Relaxed structures from a DFT study of Au on Al's site at the 1/2⟨110⟩ 60° dislocation in Al (Fm-3m)

They can include metastable forms and reference structures, such as a clean host or a free molecule. Learned potentials proposed many of the starting structures, and made any amorphous part.

The defect in the dipole's cell (Al629Au), relaxed in PBEsol with the first 429 atoms held:
630
Lattice="43.3893 0 -0.7098 1.2841 27.7781 0.7352 0 0 8.5178" pbc="T T T"
Al 25.912 0.876 -0.267
Al 20.826 1.059 -0.305
Al 22.583 3.271 -0.233
Al 24.313 5.518 -0.17
Al 21.109 7.94 -0.125
Al 22.811 10.21 -0.08
Al 24.48 12.485 -0.044
Al 26.127 14.764 -0.018
Al 29.335 19.42 0.063
Al 27.115 21.808 0.186
Al 3.698 10.674 0.251
Al 32.484 21.824 0.323
Al 28.861 24.051 0.342
Al 23.665 24.211 0.286
Al 25.457 26.413 0.371
Al 30.59 26.328 0.469
Al 34.118 24.101 0.629
Al 2.873 1.386 0.794
Al 4.491 3.717 0.83
Al 37.713 21.954 0.808
Al 39.265 24.295 0.781
Al 44.328 24.488 0.819
Al 41.233 19.77 0.943
Al 42.745 22.14 0.854
Al 8.019 1.49 0.991
Al 23.372 0.953 1.127
Al 18.273 1.177 1.109
Al 13.153 1.408 1.09
Al 9.747 3.768 1.118
Al 6.125 5.994 1.135
Al 36.403 19.545 1.119
Al 25.104 3.194 1.203
Al 20.053 3.373 1.179
Al 14.944 3.61 1.175
Al 21.814 5.596 1.242
Al 16.768 5.804 1.251
Al 11.492 6.012 1.274
Al 23.559 7.853 1.292
Al 18.676 8.045 1.302
Al 13.914 8.303 1.338
Al 9.278 8.399 1.398
Al 20.391 10.314 1.353
Al 15.6 10.571 1.396
Al 22.07 12.585 1.393
Al 17.28 12.84 1.433
Al 23.725 14.857 1.426
Al 31.666 19.453 1.421
Al 10.841 10.766 1.463
Al 12.485 13.056 1.479
Al 18.94 15.113 1.468
Al 14.131 15.335 1.505
Al 9.285 15.421 1.545
Al 25.39 17.122 1.455
Al 20.624 17.385 1.509
Al 15.8 17.611 1.541
Al 27.021 19.411 1.516
Al 2.543 26.828 1.519
Al 4.59 8.361 1.597
Al 6.091 10.733 1.584
Al 7.673 13.087 1.55
Al 4.438 15.35 1.617
Al 1.169 17.57 1.647
Al 6.042 17.709 1.586
Al 10.927 17.733 1.557
Al 22.338 19.655 1.564
Al 2.744 19.945 1.594
Al 17.502 19.881 1.586
Al 12.593 20.028 1.586
Al 7.667 20.05 1.58
Al 29.827 21.796 1.633
Al 24.432 21.901 1.617
Al 19.306 22.127 1.638
Al 4.342 22.299 1.57
Al 14.298 22.302 1.631
Al 9.317 22.37 1.6
Al 5.97 24.639 1.578
Al 7.621 26.969 1.622
Al 2.851 12.971 1.67
Al 26.252 24.1 1.717
Al 21.102 24.333 1.704
Al 16.026 24.549 1.694
Al 10.992 24.67 1.651
Al 12.698 26.944 1.728
Al 28.019 26.343 1.823
Al 22.895 26.523 1.777
Al 17.784 26.762 1.766
Al 31.489 24.067 1.857
Al 35.144 21.873 2.079
Al 36.709 24.197 2.152
Al 41.802 24.394 2.223
Al 5.437 1.463 2.298
Al 43.678 19.864 2.326
Al 40.24 22.048 2.268
Al 7.12 3.751 2.441
Al 42.132 17.473 2.403
Al 38.805 19.665 2.425
Al 20.826 1.059 2.534
Al 15.714 1.298 2.523
Al 10.59 1.477 2.476
Al 25.912 0.876 2.572
Al 22.583 3.271 2.606
Al 17.508 3.488 2.596
Al 12.357 3.721 2.583
Al 24.312 5.518 2.669
Al 19.304 5.694 2.663
Al 14.176 5.92 2.684
Al 8.78 6.023 2.666
Al 21.109 7.94 2.714
Al 16.274 8.166 2.736
Al 34.022 19.457 2.706
Al 11.592 8.408 2.785
Al 22.811 10.21 2.76
Al 17.988 10.436 2.791
Al 13.221 10.698 2.846
Al 24.48 12.485 2.796
Al 19.672 12.708 2.832
Al 26.127 14.764 2.822
Al 27.771 17.053 2.838
Al 6.946 8.365 2.88
Al 8.466 10.761 2.934
Al 14.886 12.964 2.875
Al 10.078 13.096 2.929
Al 21.332 14.981 2.868
Al 16.541 15.235 2.907
Al 11.711 15.399 2.942
Al 23.012 17.25 2.905
Al 18.22 17.507 2.947
Al 29.335 19.42 2.902
Al 5.264 13.044 3.023
Al 6.861 15.402 2.995
Al 3.602 17.651 3.031
Al 8.484 17.739 2.988
Al 13.367 17.689 2.969
Al 24.698 19.518 2.963
Al 19.935 19.776 2.998
Al 5.204 20.01 3.003
Al 15.051 19.967 3.008
Al 10.131 20.057 3.002
Al 27.115 21.808 3.026
Al 1.852 22.226 2.984
Al 6.83 22.35 3.002
Al 11.806 22.353 3.037
Al 3.457 24.572 2.968
Al 8.481 24.676 3.034
Al 5.082 26.911 2.983
Al 3.698 10.674 3.091
Al 2.017 15.271 3.087
Al 21.842 22.017 3.05
Al 16.796 22.224 3.058
Al 23.665 24.211 3.125
Al 18.557 24.448 3.121
Al 13.506 24.626 3.097
Al 10.161 26.978 3.105
Al 32.484 21.824 3.162
Al 28.861 24.051 3.181
Al 25.457 26.413 3.21
Al 20.337 26.644 3.191
Al 15.237 26.868 3.173
Al 30.59 26.328 3.308
Al 34.118 24.101 3.468
Al 2.873 1.386 3.633
Al 37.713 21.954 3.647
Al 39.265 24.295 3.62
Al 4.491 3.717 3.669
Al 42.745 22.14 3.694
Al 44.328 24.488 3.658
Al 8.019 1.49 3.83
Al 41.233 19.77 3.782
Al 18.273 1.177 3.948
Al 13.153 1.408 3.929
Al 23.372 0.953 3.966
Al 25.104 3.194 4.042
Al 20.053 3.373 4.018
Al 14.944 3.61 4.014
Al 9.747 3.768 3.958
Al 6.125 5.994 3.974
Al 36.403 19.545 3.958
Al 21.814 5.596 4.082
Al 16.768 5.804 4.09
Al 11.492 6.012 4.114
Al 23.559 7.853 4.131
Al 18.676 8.045 4.142
Al 13.914 8.303 4.177
Al 9.278 8.399 4.238
Al 20.391 10.314 4.192
Al 15.6 10.571 4.235
Al 22.07 12.585 4.233
Al 10.841 10.766 4.302
Al 17.28 12.84 4.272
Al 12.485 13.056 4.318
Al 23.725 14.857 4.265
Al 18.94 15.113 4.308
Al 14.131 15.335 4.344
Al 25.39 17.122 4.294
Al 20.624 17.385 4.349
Al 31.666 19.453 4.26
Al 4.59 8.361 4.436
Al 6.091 10.733 4.423
Al 7.673 13.087 4.389
Al 9.285 15.421 4.384
Al 15.8 17.611 4.38
Al 6.042 17.709 4.425
Al 10.927 17.733 4.397
Al 27.021 19.411 4.355
Al 22.338 19.655 4.403
Al 2.744 19.945 4.433
Al 17.502 19.881 4.426
Al 12.593 20.028 4.425
Al 7.667 20.05 4.419
Al 4.342 22.299 4.409
Al 9.317 22.37 4.44
Al 5.97 24.639 4.417
Al 2.543 26.828 4.358
Al 2.851 12.971 4.509
Al 4.438 15.35 4.456
Al 1.169 17.57 4.487
Al 29.827 21.796 4.472
Al 24.432 21.901 4.456
Al 19.306 22.127 4.477
Al 14.298 22.302 4.47
Al 21.102 24.333 4.543
Al 16.026 24.549 4.533
Al 10.992 24.67 4.49
Al 7.621 26.969 4.461
Al 26.252 24.1 4.556
Al 22.895 26.523 4.617
Al 17.784 26.762 4.605
Al 12.698 26.944 4.567
Al 31.489 24.067 4.696
Al 28.019 26.343 4.662
Al 35.144 21.873 4.918
Al 36.709 24.197 4.991
Al 5.437 1.463 5.137
Al 40.24 22.048 5.107
Al 41.802 24.394 5.062
Al 42.132 17.473 5.243
Al 43.678 19.864 5.165
Al 10.59 1.477 5.316
Al 7.12 3.751 5.281
Al 38.805 19.665 5.265
Al 25.912 0.876 5.411
Al 20.826 1.059 5.374
Al 15.714 1.298 5.362
Al 22.583 3.271 5.445
Al 17.508 3.488 5.436
Al 12.357 3.721 5.422
Al 24.312 5.518 5.508
Al 19.304 5.694 5.502
Al 14.176 5.92 5.523
Al 8.78 6.023 5.506
Al 34.022 19.457 5.545
Al 21.109 7.94 5.553
Al 16.274 8.166 5.576
Al 11.592 8.408 5.624
Al 22.811 10.21 5.599
Al 17.988 10.436 5.63
Al 24.48 12.485 5.635
Al 6.946 8.365 5.72
Al 13.221 10.698 5.685
Al 19.672 12.708 5.671
Al 14.886 12.964 5.714
Al 26.127 14.764 5.661
Al 21.332 14.981 5.707
Al 16.541 15.235 5.746
Al 27.771 17.053 5.677
Al 23.012 17.25 5.744
Al 29.335 19.42 5.742
Al 8.466 10.761 5.773
Al 10.078 13.096 5.768
Al 6.861 15.402 5.835
Al 11.711 15.399 5.781
Al 18.22 17.507 5.787
Al 8.484 17.739 5.827
Al 13.367 17.689 5.809
Al 24.698 19.518 5.802
Al 19.935 19.776 5.837
Al 5.204 20.01 5.842
Al 15.051 19.967 5.847
Al 10.131 20.057 5.841
Al 1.852 22.226 5.823
Al 6.83 22.35 5.841
Al 3.457 24.572 5.807
Al 5.082 26.911 5.823
Al 3.698 10.674 5.93
Al 5.264 13.044 5.863
Al 2.017 15.271 5.926
Al 3.602 17.651 5.871
Al 27.115 21.808 5.865
Al 21.842 22.017 5.889
Al 16.796 22.224 5.897
Al 11.806 22.353 5.877
Al 13.506 24.626 5.936
Al 8.481 24.676 5.873
Al 10.161 26.978 5.945
Al 32.484 21.824 6.002
Al 28.861 24.051 6.02
Al 23.665 24.211 5.965
Al 18.557 24.448 5.96
Al 25.457 26.413 6.049
Al 20.337 26.644 6.031
Al 15.237 26.868 6.012
Al 30.59 26.328 6.147
Al 34.118 24.101 6.307
Al 2.873 1.386 6.472
Al 4.491 3.717 6.508
Al 37.713 21.954 6.486
Al 42.745 22.14 6.533
Al 39.265 24.295 6.459
Al 44.328 24.488 6.497
Al 41.233 19.77 6.622
Al 8.019 1.49 6.669
Al 23.372 0.953 6.806
Al 18.273 1.177 6.787
Al 13.153 1.408 6.769
Al 9.747 3.768 6.797
Al 6.125 5.994 6.814
Al 36.403 19.545 6.797
Al 25.104 3.194 6.882
Al 20.053 3.373 6.858
Al 14.944 3.61 6.853
Al 21.814 5.596 6.921
Al 16.768 5.804 6.929
Al 11.493 6.012 6.953
Al 23.559 7.853 6.971
Al 18.676 8.045 6.981
Al 13.914 8.303 7.016
Al 20.391 10.314 7.032
Al 9.278 8.399 7.077
Al 15.6 10.571 7.074
Al 10.841 10.766 7.142
Al 22.07 12.585 7.072
Al 17.28 12.84 7.112
Al 23.725 14.857 7.105
Al 18.94 15.113 7.147
Al 25.39 17.122 7.134
Al 31.666 19.453 7.1
Al 7.673 13.087 7.228
Al 12.485 13.056 7.157
Al 14.131 15.335 7.183
Al 9.285 15.421 7.223
Al 20.624 17.385 7.188
Al 15.8 17.611 7.219
Al 10.927 17.733 7.236
Al 27.021 19.411 7.194
Al 22.338 19.655 7.243
Al 4.342 22.299 7.248
Al 2.543 26.828 7.197
Al 4.59 8.361 7.275
Al 6.091 10.733 7.262
Al 2.851 12.971 7.348
Al 4.438 15.35 7.295
Al 1.169 17.57 7.326
Al 6.042 17.709 7.265
Al 2.744 19.945 7.273
Al 17.502 19.881 7.265
Al 12.593 20.028 7.264
Al 7.667 20.05 7.258
Al 29.827 21.796 7.312
Al 24.432 21.901 7.295
Al 19.306 22.127 7.316
Al 14.298 22.302 7.31
Al 9.317 22.37 7.279
Al 5.97 24.639 7.256
Al 10.992 24.67 7.33
Al 7.621 26.969 7.301
Al 26.252 24.1 7.396
Al 21.102 24.333 7.382
Al 16.026 24.549 7.372
Al 17.784 26.762 7.445
Al 12.698 26.944 7.406
Al 31.489 24.067 7.536
Al 28.019 26.343 7.502
Al 22.895 26.523 7.456
Al 35.144 21.873 7.758
Al 36.709 24.197 7.831
Al 40.24 22.048 7.947
Al 41.802 24.394 7.901
Al 5.437 1.463 7.977
Al 43.678 19.864 8.005
Al 7.12 3.751 8.12
Al 42.132 17.473 8.082
Al 38.805 19.665 8.104
Al 15.714 1.298 8.202
Al 10.59 1.477 8.155
Al 17.508 3.488 8.275
Al 12.357 3.721 8.262
Al 19.304 5.694 8.341
Al 8.78 6.023 8.345
Al 14.176 5.92 8.362
Al 16.274 8.166 8.415
Al 34.022 19.457 8.385
Al 11.592 8.408 8.464
Al 17.988 10.436 8.47
Al 13.221 10.698 8.524
Al 19.672 12.708 8.511
Al 21.332 14.981 8.546
Al 27.771 17.053 8.516
Al 6.946 8.365 8.559
Al 8.466 10.761 8.613
Al 14.886 12.964 8.553
Al 10.078 13.096 8.607
Al 16.541 15.235 8.586
Al 11.711 15.399 8.621
Al 23.012 17.25 8.583
Al 18.22 17.507 8.626
Al 13.367 17.689 8.648
Al 24.698 19.518 8.641
Al 3.457 24.572 8.647
Al 5.264 13.044 8.702
Al 6.861 15.402 8.674
Al 3.602 17.651 8.71
Al 8.484 17.739 8.667
Al 19.935 19.776 8.677
Al 5.204 20.01 8.681
Al 15.051 19.967 8.687
Al 10.131 20.057 8.68
Al 21.842 22.017 8.728
Al 1.852 22.226 8.663
Al 16.796 22.224 8.737
Al 6.83 22.35 8.681
Al 11.806 22.353 8.716
Al 8.481 24.676 8.713
Al 5.082 26.911 8.662
Al 2.017 15.271 8.766
Al 18.557 24.448 8.8
Al 13.506 24.626 8.776
Al 10.161 26.978 8.784
Al 20.337 26.644 8.87
Al 15.237 26.868 8.852
Al 42.285 10.454 -0.294
Al 39.007 12.643 -0.263
Al 30.991 0.851 -0.162
Al 27.617 3.148 -0.19
Al 40.775 8.046 -0.192
Al 37.444 10.249 -0.181
Al 34.171 12.473 -0.156
Al 36.067 0.987 -0.059
Al 32.642 3.182 -0.118
Al 37.676 3.324 -0.066
Al 29.29 5.448 -0.14
Al 34.267 5.519 -0.104
Al 39.25 5.68 -0.104
Al 26.018 7.792 -0.125
Al 30.937 7.771 -0.118
Al 35.867 7.872 -0.139
Al 27.683 10.086 -0.096
Al 32.573 10.107 -0.127
Al 29.325 12.398 -0.084
Al 30.939 14.732 -0.087
Al 41.156 1.186 -0.002
Al 42.735 3.521 -0.033
Al 2.209 8.272 0.344
Al 0.899 5.863 0.651
Al 35.736 26.43 0.668
Al 40.845 26.631 0.753
Al 42.991 15.172 1.013
Al 39.718 17.365 1.042
Al 41.419 12.755 1.094
Al 38.17 14.947 1.141
Al 28.449 0.841 1.194
Al 43.198 8.151 1.165
Al 39.869 10.34 1.187
Al 36.59 12.545 1.214
Al 34.914 17.143 1.211
Al 33.529 0.908 1.317
Al 30.131 3.145 1.266
Al 35.157 3.246 1.331
Al 26.805 5.467 1.263
Al 31.78 5.472 1.298
Al 36.757 5.598 1.319
Al 41.763 5.765 1.321
Al 28.478 7.764 1.299
Al 33.413 7.811 1.299
Al 38.315 7.952 1.261
Al 25.245 10.132 1.331
Al 30.126 10.084 1.313
Al 35.009 10.161 1.267
Al 31.747 12.417 1.306
Al 33.348 14.775 1.278
Al 38.611 1.085 1.392
Al 40.202 3.424 1.366
Al 26.9 12.422 1.359
Al 28.533 14.724 1.373
Al 30.145 17.057 1.368
Al 1.298 10.569 1.762
Al 33.173 26.355 2.002
Al 1.902 3.619 2.147
Al 38.295 26.53 2.141
Al 0.316 1.288 2.159
Al 3.462 5.945 2.213
Al 43.39 26.732 2.197
Al 43.83 12.87 2.448
Al 42.286 10.453 2.546
Al 40.58 15.061 2.493
Al 37.314 17.248 2.537
Al 27.617 3.148 2.648
Al 40.776 8.045 2.645
Al 37.443 10.248 2.647
Al 39.007 12.644 2.578
Al 35.76 14.849 2.631
Al 30.99 0.851 2.677
Al 32.641 3.181 2.722
Al 29.291 5.448 2.7
Al 34.265 5.517 2.723
Al 39.25 5.68 2.739
Al 26.018 7.792 2.714
Al 30.937 7.771 2.72
Al 35.866 7.872 2.706
Al 27.684 10.087 2.743
Al 32.573 10.107 2.718
Al 34.17 12.473 2.683
Al 32.522 17.085 2.717
Al 36.067 0.988 2.782
Al 41.155 1.187 2.836
Al 37.675 3.323 2.769
Al 42.735 3.523 2.809
Al 29.326 12.399 2.757
Al 30.94 14.732 2.751
Al 2.209 8.272 3.183
Al 0.898 5.864 3.489
Al 35.736 26.43 3.506
Al 40.844 26.631 3.592
Al 41.422 12.756 3.933
Al 42.99 15.172 3.853
Al 39.718 17.364 3.882
Al 28.451 0.842 4.034
Al 43.198 8.152 4.005
Al 39.865 10.342 4.027
Al 38.17 14.95 3.979
Al 30.129 3.145 4.104
Al 26.803 5.465 4.102
Al 31.785 5.472 4.139
Al 28.477 7.763 4.139
Al 33.404 7.81 4.139
Al 38.333 7.954 4.098
Al 35.008 10.171 4.108
Al 31.75 12.418 4.145
Al 36.592 12.542 4.054
Al 33.348 14.777 4.118
Al 34.915 17.145 4.051
Al 33.533 0.907 4.155
Al 38.608 1.084 4.232
Al 35.156 3.255 4.172
Al 40.198 3.421 4.206
Al 36.763 5.587 4.155
Al 41.761 5.77 4.16
Al 25.244 10.132 4.171
Al 30.126 10.081 4.153
Al 26.901 12.42 4.199
Al 28.535 14.723 4.212
Al 30.146 17.058 4.206
Al 1.3 10.57 4.602
Al 33.175 26.357 4.841
Al 0.313 1.288 4.998
Al 1.899 3.621 4.985
Al 38.293 26.528 4.98
Al 43.391 26.732 5.037
Al 3.464 5.944 5.053
Al 43.831 12.869 5.288
Al 40.579 15.059 5.333
Al 42.282 10.452 5.386
Al 39.011 12.649 5.415
Al 37.314 17.249 5.378
Al 30.991 0.851 5.516
Al 27.616 3.149 5.488
Al 29.293 5.449 5.539
Au 35.877 7.857 5.536
Al 40.765 8.048 5.485
Al 37.444 10.252 5.49
Al 34.176 12.464 5.523
Al 35.761 14.847 5.471
Al 36.066 0.993 5.62
Al 32.638 3.177 5.561
Al 37.668 3.334 5.61
Al 42.732 3.523 5.647
Al 34.266 5.517 5.57
Al 39.267 5.67 5.576
Al 26.016 7.793 5.554
Al 30.947 7.769 5.56
Al 27.685 10.086 5.583
Al 32.559 10.117 5.554
Al 29.326 12.397 5.595
Al 30.941 14.731 5.591
Al 32.52 17.088 5.557
Al 41.152 1.188 5.676
Al 2.211 8.271 6.022
Al 0.895 5.865 6.328
Al 35.737 26.43 6.345
Al 40.846 26.629 6.431
Al 42.99 15.17 6.692
Al 39.717 17.364 6.721
Al 43.198 8.153 6.842
Al 41.421 12.754 6.774
Al 38.168 14.948 6.821
Al 28.45 0.842 6.872
Al 30.128 3.145 6.945
Al 26.803 5.466 6.941
Al 38.326 7.952 6.94
Al 35.008 10.166 6.942
Al 39.863 10.34 6.864
Al 36.591 12.54 6.891
Al 34.915 17.146 6.89
Al 33.532 0.906 6.996
Al 35.155 3.253 7.008
Al 40.197 3.423 7.045
Al 31.784 5.472 6.975
Al 36.763 5.585 6.999
Al 41.761 5.769 6.998
Al 28.477 7.763 6.977
Al 33.402 7.81 6.975
Al 25.244 10.132 7.01
Al 30.126 10.08 6.991
Al 26.901 12.419 7.037
Al 31.749 12.418 6.983
Al 33.349 14.778 6.956
Al 30.145 17.058 7.046
Al 38.609 1.084 7.069
Al 28.535 14.723 7.051
Al 1.3 10.571 7.44
Al 33.173 26.357 7.679
Al 0.314 1.288 7.837
Al 1.9 3.621 7.824
Al 38.294 26.528 7.819
Al 3.465 5.944 7.892
Al 43.39 26.731 7.876
Al 43.831 12.87 8.128
Al 40.579 15.06 8.173
Al 37.314 17.249 8.216
Al 35.761 14.85 8.309
Al 32.522 17.085 8.396

The defect in the perfect supercell (Al242Au), relaxed in PBEsol with the first 39 atoms held:
243
Lattice="22.1298 0 1.4196 12.2943 20.8642 1.4196 0 0 8.5178" pbc="T T T"
Al 7.377 6.955 1.42
Al 9.016 9.273 1.42
Al 8.196 4.637 2.839
Al 9.836 6.955 2.839
Al 6.557 9.273 2.839
Al 11.475 9.273 2.839
Al 18.032 11.591 2.839
Al 22.949 11.591 2.839
Al 19.671 13.91 2.839
Al 21.31 16.228 2.839
Al 7.377 6.955 4.259
Al 9.016 9.273 4.259
Al 20.491 11.591 4.259
Al 25.408 11.591 4.259
Al 22.13 13.91 4.259
Al 8.196 4.637 5.679
Al 9.836 6.955 5.679
Al 6.557 9.273 5.679
Al 11.475 9.273 5.679
Al 18.032 11.591 5.679
Al 22.949 11.591 5.679
Al 19.671 13.91 5.679
Al 21.31 16.228 5.679
Al 7.377 6.955 7.098
Al 9.016 9.273 7.098
Al 20.491 11.591 7.098
Al 25.408 11.591 7.098
Al 22.13 13.91 7.098
Al 8.196 4.637 8.518
Al 9.836 6.955 8.518
Al 6.557 9.273 8.518
Al 11.475 9.273 8.518
Al 18.032 11.591 8.518
Al 22.949 11.591 8.518
Al 19.671 13.91 8.518
Al 21.31 16.228 8.518
Al 20.491 11.591 9.937
Al 25.408 11.591 9.937
Al 22.13 13.91 9.937
Al 0.007 0.003 0
Al 2.465 0.002 1.42
Al 7.376 0.001 1.42
Al 4.1 2.321 1.419
Al 9.014 2.319 1.419
Al 13.931 2.315 1.419
Al 18.851 2.32 1.423
Al 5.737 4.638 1.421
Al 10.655 4.633 1.418
Al 15.571 4.637 1.42
Al 12.295 6.954 1.418
Al 17.212 6.958 1.419
Al 13.933 9.273 1.421
Al 10.652 11.59 1.42
Al 15.575 11.593 1.42
Al 12.294 13.908 1.419
Al 13.934 16.228 1.42
Al 4.92 0.003 2.839
Al 9.835 -0.001 2.84
Al 19.671 0 2.836
Al 1.64 2.32 2.84
Al 6.558 2.32 2.839
Al 11.472 2.315 2.839
Al 16.397 2.314 2.837
Al 21.315 2.322 2.847
Al 3.276 4.636 2.84
Al 13.113 4.636 2.838
Al 18.028 4.64 2.841
Al 22.95 4.635 2.84
Al 4.917 6.957 2.84
Al 14.752 6.955 2.841
Al 19.674 6.956 2.839
Al 24.588 6.955 2.84
Al 16.393 9.273 2.841
Al 21.315 9.271 2.84
Al 26.227 9.273 2.838
Al 8.193 11.592 2.841
Al 13.114 11.591 2.841
Al 27.864 11.592 2.838
Al 9.834 13.909 2.839
Al 14.753 13.91 2.84
Al 24.591 13.909 2.838
Al 29.505 13.909 2.84
Al 11.478 16.224 2.841
Al 16.393 16.229 2.837
Al 26.228 16.229 2.84
Al 31.144 16.235 2.838
Al 13.11 18.55 2.839
Al 18.032 18.548 2.839
Al 22.947 18.544 2.839
Al 27.873 18.548 2.837
Al 32.784 18.545 2.841
Al 24.586 20.86 2.838
Al 29.503 20.861 2.838
Al 2.463 0.003 4.259
Al 7.377 0.001 4.259
Al 22.12 0.002 4.26
Al 4.099 2.322 4.261
Al 9.016 2.319 4.259
Al 13.933 2.321 4.259
Al 18.854 2.309 4.26
Al 5.737 4.638 4.258
Al 10.653 4.637 4.261
Al 15.567 4.635 4.258
Al 20.49 4.635 4.26
Al 12.293 6.955 4.26
Al 17.212 6.956 4.259
Al 22.131 6.953 4.259
Al 13.935 9.272 4.259
Al 18.851 9.273 4.258
Al 23.775 9.273 4.258
Al 10.656 11.591 4.259
Al 15.572 11.592 4.259
Al 12.295 13.908 4.259
Al 17.214 13.909 4.258
Al 27.047 13.91 4.258
Al 13.939 16.229 4.26
Al 18.854 16.227 4.257
Al 23.769 16.227 4.26
Al 28.686 16.23 4.257
Al 15.574 18.543 4.259
Al 20.49 18.546 4.259
Al 25.407 18.543 4.257
Al 30.321 18.542 4.264
Al 27.043 20.861 4.259
Al 0.003 0.003 5.68
Al 4.92 0.004 5.68
Al 9.836 0 5.678
Al 19.671 0 5.683
Al 1.633 2.316 5.681
Al 6.559 2.321 5.679
Al 11.474 2.317 5.679
Al 16.396 2.314 5.678
Al 21.316 2.322 5.673
Al 3.278 4.635 5.678
Al 13.114 4.635 5.681
Al 18.028 4.64 5.677
Al 22.95 4.634 5.681
Al 4.915 6.955 5.679
Al 14.753 6.955 5.678
Al 19.672 6.955 5.679
Al 24.589 6.954 5.679
Al 16.393 9.273 5.677
Al 21.314 9.271 5.677
Al 26.228 9.274 5.679
Al 8.192 11.592 5.678
Al 13.114 11.591 5.677
Al 27.862 11.591 5.679
Al 9.833 13.908 5.679
Al 14.755 13.909 5.677
Al 24.59 13.908 5.679
Al 29.505 13.911 5.678
Al 11.479 16.224 5.677
Al 16.394 16.228 5.68
Al 26.23 16.228 5.678
Al 31.147 16.229 5.678
Al 18.034 18.55 5.679
Al 22.949 18.545 5.679
Al 27.866 18.544 5.678
Al 13.109 18.55 5.681
Al 32.783 18.555 5.678
Al 24.587 20.862 5.679
Al 29.516 20.862 5.678
Al 2.456 0.005 7.099
Al 7.378 0 7.098
Al 4.097 2.318 7.099
Al 9.016 2.32 7.098
Al 13.931 2.315 7.098
Al 18.852 2.319 7.097
Al 5.739 4.637 7.099
Al 10.654 4.633 7.099
Al 15.572 4.636 7.098
Al 20.492 4.629 7.1
Al 12.295 6.954 7.1
Al 17.213 6.956 7.099
Al 22.131 6.955 7.098
Al 13.932 9.272 7.098
Al 18.854 9.274 7.098
Al 23.772 9.272 7.099
Al 10.652 11.59 7.099
Al 15.574 11.592 7.097
Al 12.294 13.906 7.099
Al 17.212 13.911 7.1
Al 27.048 13.909 7.098
Al 13.935 16.227 7.098
Al 18.851 16.231 7.1
Al 23.769 16.227 7.097
Al 28.686 16.229 7.098
Al 15.575 18.549 7.099
Al 20.492 18.546 7.099
Al 25.406 18.544 7.099
Al 30.322 18.542 7.091
Al 27.041 20.862 7.098
Al 4.92 0.003 8.518
Al 9.834 0 8.518
Au 19.67 0.001 8.52
Al 1.634 2.315 8.518
Al 6.559 2.321 8.518
Al 11.475 2.316 8.518
Al 16.38 2.322 8.519
Al 21.314 2.316 8.519
Al 3.279 4.635 8.52
Al 13.115 4.634 8.517
Al 18.034 4.632 8.518
Al 22.953 4.637 8.519
Al 4.915 6.956 8.518
Al 14.754 6.954 8.518
Al 19.674 6.952 8.518
Al 24.588 6.954 8.519
Al 16.392 9.274 8.518
Al 21.313 9.272 8.518
Al 26.228 9.273 8.519
Al 8.193 11.591 8.517
Al 13.114 11.591 8.518
Al 27.865 11.593 8.518
Al 9.832 13.912 8.518
Al 14.752 13.911 8.518
Al 24.591 13.908 8.517
Al 29.505 13.91 8.516
Al 11.472 16.232 8.518
Al 16.391 16.23 8.519
Al 26.227 16.229 8.516
Al 31.145 16.236 8.518
Al 13.126 18.542 8.517
Al 18.031 18.549 8.518
Al 22.947 18.544 8.518
Al 27.872 18.55 8.518
Al 32.785 18.544 8.515
Al 24.586 20.862 8.518
Al 29.5 20.861 8.518
Al 20.491 4.628 9.937
Al 22.131 6.954 9.939
Al 18.854 9.274 9.937
Al 23.77 9.271 9.938
Al 17.212 13.911 9.936
Al 27.048 13.91 9.936
Al 18.852 16.232 9.937
Al 23.767 16.227 9.937
Al 28.683 16.227 9.937
Al 15.575 18.549 9.937
Al 20.491 18.545 9.937
Al 25.409 18.546 9.937
Al 30.323 18.548 9.936
Al 27.05 20.859 9.937
